r²SCAN run on La₂Pd₆B(0001) slab (#164), 10.6 Å film finished: work function φ = 3.65 eV
optPBE-vdW run on Sc₅RuAl₄(110) slab (#123), 9.3 Å film finished: work function φ = 3.88 eV